Formula & Space group & Case & Theory & Distance from Al to Si (the 4 nearest Si) [Å] & Stretching force constant between Al and Si (the 4 nearest Si) [eV/Å²] & Distance from Al to Si (the 5th to 7th nearest Si) [Å] & Stretching force constant between Al and Si (the 5th to 7th nearest Si) [eV/Å²] & Distance from Al to Si (the 8th to 10th nearest Si) [Å] & Stretching force constant between Al and Si (the 8th to 10th nearest Si) [eV/Å²] \\
\hline
diamond cubic Si & Fd-3m & interstitial Al, charge +1 & r²SCAN & 2.48 & 5.2 & 2.75 & 1.9 & 2.77 & 1.9 \\